* RhLaAsO (P4/nmm, no. 129): GGA-PBEsol ρ(300 K) 58.9 μΩ cm
* FeAgI4 (I-4, no. 82): PBEsol+SOC (remark: not the ground state) magnetic moment per atom 0.82 μB/atom